Simulation summary

LaYB12 (Fm-3m); r2SCAN meta-GGA; optical absorption per unit volume of a small spherical particle in water between 400 and 700 nm 9.4 μm²/μm³; optical absorption per unit volume of a small spherical particle in water between 700 and 1350 nm 27 μm²/μm³
C4H2N2O2STl2 (P21/c, No. 14); r2SCAN+rVV10; O 2p electron count per atom (filled states) 4.7; centroid of the occupied O 2p PDOS (E_VBM = 0) -3.68 eV; N 2p electron count per atom (filled states) 3.7; centroid of the occupied N 2p PDOS (E_VBM = 0) -5.67 eV; H 1s electron count per atom (filled states) 0.6; centroid of the occupied H 1s PDOS (E_VBM = 0) -7.41 eV